With HSE06, we obtain for K3LiO2 (Ibam) a crystal density of 2.173 g/cc, a mean nearest-neighbor separation of 2.240 Å, a cell parameter a of 6.000 Å, a b lattice parameter of 11.76 Å, a length of lattice vector c of 6.771 Å and a ⟨d_NN⟩ (Li site, 2-fold coordination) of 1.852 Å.

Calculations on BeAg2GeTe4 (I-42m) (on the lattice of BeAg2SnTe4) with LDA yield a density of states N(E) averaged over approximately E_F ± 0.2 eV of 0.323 states/eV per atom.

Calculations on AgBiOSe (P4/nmm) (+3% biaxial strain in the (110) plane, other dimensions held) with PBEsol (remark: without LO-TO splitting) yield a highest phonon wavenumber at q = 0 (without LO–TO splitting) of 386 cm⁻¹.

With PBEsol, we obtain for AgCu2Cl4 (I-4) a V/N of 22.7 Å3/atom.